{"formula": "CdHgZn2P2BrCl", "sg": "Cm", "xc": "LDA", "remark": "doubtful: it includes the strain energy of another functional's geometry", "ΔE_mix vs. Pmm2 CdHgZn2P2Br2 and Pmm2 CdHgZn2P2Cl2 [meV atom⁻¹]": 1.731}